compound; system; theory; remark; result
bare W(110); "reaction [C6H5FN]* + MoCl5 → Cl* + [C6H5FN]MoCl4* at a full inhibitor layer of FC6H4NH2 (bound by FC6H4NH2 → C6H5NF* + ½ H2; 2.7 per nm²), 1.48 nm² cell, gas at 10 Pa"; transition-state theory on rev-vdW-DF2//r2SCAN+rVV10; "not checked against measurements; each molecule is taken to wait as the bound ion; from a constrained structure, not a true saddle; the adsorbed precursor is ionized, so this holds only at about one per cell; with estimated vibrations"; "activation energy of the reaction from the adsorbed state, from the local Arrhenius slope at 400 °C 0.99 eV; log10 of the forward rate constant from the adsorbed state (s⁻¹) at 400 °C 3.9; base-10 logarithm of the per-site forward rate in s⁻¹ at 400 °C, assuming no reverse reaction 0.6"
amorphous SiO₂ with 4.1 OH/nm²; "dicarbonyl(cyclopentadienyl)cobalt adsorbed on a full inhibitor layer of acetic acid (bound by AcOH + OH* → C2H3O2* + H2O; 3.4 per nm²), 1.45 nm² periodic slab model"; rev-vdW-DF2//r2SCAN+rVV10; "not checked against measurements; one patch of a glass that a learned potential made; the slab has a lower form"; molecular ΔE_ads (negative for binding) -0.56 eV
bare Cu(111); "trichloro(cyclopentadienyl)hafnium adsorbed on a full inhibitor layer of acetic acid (bound by AcOH → C2H3O2* + ½ H2; 6.7 per nm²), less one molecule per cell,, 1.48 nm² cell, gas at 10 Pa"; transition-state theory on optB88-vdW//r2SCAN+rVV10; "not checked against measurements; the adsorbed precursor has a lower state, perhaps behind a barrier; with estimated vibrations"; log10 of the equilibrium fractional coverage by the intact molecule at 250 °C, ignoring reactions -8.7
pristine TiN(100); "reaction SiH3(NSi2H6) → SiH2(NSi2H6)* + H* at a full inhibitor layer of aniline (bound by aniline → C6H6N* + ½ H2; 4.5 per nm²), 1.78 nm² periodic slab model"; r2SCAN+rVV10; -; "TS bond length of the reacting Si–H pair 2.88 angstrom; TS bond length of the reacting Si–Ti pair 2.91 angstrom; TS bond length of the reacting H–Ti pair 1.78 angstrom"
amorphous HfO₂ with 6.7 OH/nm²; "tetrakis(dimethylamido)hafnium adsorbed on a full inhibitor layer of (dimethylamino)dimethyl(3,3,3-trifluoropropyl)silane (bound by SiMe2(C2H4CF3)(NMe2) + H* → SiC5H10F3* + C2H7N; 1.7 per nm²), less one molecule per cell,, A = 1.19 nm², P = 10 Pa"; transition-state theory on r2SCAN+rVV10; "not checked against measurements; one patch of a glass that a learned potential made; with estimated vibrations"; log10 of the equilibrium fractional coverage by the intact molecule at 250 °C, ignoring reactions -3.0
bare Ru(0001) slab; inhibitor layer of (tert-butyl)(dimethylamino)dimethylsilane (bound by SiMe2(tBu)(NMe2) → SiC8H20N* + ½ H2), 1.57 nm² periodic slab model; rev-vdW-DF2//r2SCAN+rVV10; r2SCAN+rVV10 missed its lab check on layers' densities and losses; saturation coverage, until sites run out or further molecules gain over 1.1 eV less than the first 1.9 molecules per nm²
bare Mo(110) slab; "reaction Al(iBu)3 → C12H26Al* + H* (by C-H scission; Al(iBu)3 = triisobutylaluminium) at a full inhibitor layer of aniline (bound by aniline → C6H6N* + ½ H2; 2.6 per nm²), A = 1.54 nm², P = 10 Pa"; transition-state theory on optB88-vdW//r2SCAN+rVV10; "not checked against measurements; from a constrained structure, not a true saddle; the final products' energy is unknown; with estimated vibrations"; "log10(net TOF / s⁻¹) at 150 °C, without competing reactions -26.6; log10(net TOF / s⁻¹) at 250 °C, without competing reactions -22.2; log10(net TOF / s⁻¹) at 350 °C, without competing reactions -19.2"
(0001) facet of hexagonal La₂O₃ bearing 10.0 hydroxyl (OH) groups per square nanometer; "MoO2Cl2 adsorbed on a full inhibitor layer of butanethiol (bound by BuSH + OH* → C4H9S* + H2O; 5.8 per nm²), 1.20 nm² periodic slab model"; r2SCAN+rVV10; "the slab has a lower form; the surface has many forms, and lower ones may exist"; "d_min(Mo_molecule–C_inhibitor) 3.64 angstrom; precursor Mo height above the top non-hydrogen atom of the undisturbed layer 2.6 angstrom; adsorbate net charge from Bader analysis -0.01 e"
amorphous Al₂O₃ with 7.2 OH/nm²; "reaction MoCl5 → MoCl4* + Cl* at a full inhibitor layer of benzoic acid (bound by PhCOOH + OH* → C7H5O2* + H2O; 4.5 per nm²), less one molecule per cell,, A = 1.11 nm², P = 10 Pa"; transition-state theory on HSE06-D3(BJ)//r2SCAN+rVV10; "not checked against measurements; from a constrained structure, not a true saddle; one patch of a glass that a learned potential made; the slab has a lower form; with estimated vibrations"; log10 of the forward rate constant from the adsorbed state (s⁻¹) at 400 °C 0.4
bare cubic TaN(100), distorted; "reaction HfCp2Cl2 → C10H9Cl2Hf* + H* (by C-H scission, with the H going to the surface's N; HfCp2Cl2 = dichlorobis(cyclopentadienyl)hafnium), 1.54 nm² cell"; r2SCAN+rVV10; "not checked against measurements; a structure isn't fully relaxed; the ideal slab's distortion is peculiar to this cell"; energy change from isolated reactants to adsorbed products, surface annealed -2.40 eV
amorphous Si3N4 with 4.3 NH2 and 4.3 NH per nm², carrying the product of N-H* + Ru(EtCp)(NC4H4) → N-Ru(EtCp)* + pyrrole; reaction Ru(EtCp)* + H2 → RuH* + EtCpH, A = 1.16 nm², P = 10 Pa; transition-state theory on optB88-vdW//r2SCAN+rVV10; "not checked against measurements; a lower path may exist; its edge-sharing tetrahedra may be unusually reactive; one patch of a glass that a learned potential made; the precursor's own reaction is doubtful; the saddle covers only part of the step; the slab has a lower form; with estimated vibrations"; log10 of the forward rate constant from the adsorbed state (s⁻¹) at 250 °C 1.6
amorphous MoO₃ slab with a surface OH density of 4.1 per nm², modeling the native oxide on molybdenum; "reaction O-H* + HfCl4 → O-HfCl3* + HCl at a full inhibitor layer of ethanol (bound by EtOH + OH* → C2H5O* + H2O; 3.4 per nm²), 1.46 nm² periodic slab model"; optB88-vdW//r2SCAN+rVV10; "not checked against measurements; from a constrained structure, not a true saddle; one patch of a glass that a learned potential made"; "energy of the transition state with respect to the separated reactants -0.69 eV; barrier height measured from the adsorbed state 1.01 eV; ΔETS = ETS(with inhibitor) − ETS(without inhibitor), best site on each surface -0.03 eV"